K₂O₂ (dipotassium peroxide) (Cmce, orthorhombic) was studied in r2SCANh, where its calculated energy band gap equals 3.80 eV.
Within G0W0@r2SCAN+U, inverse spinel magnesium ferrite (Imma, orthorhombic) (structure optimized with r2SCAN+U) is found to have a calculated energy band gap of 3.08 eV.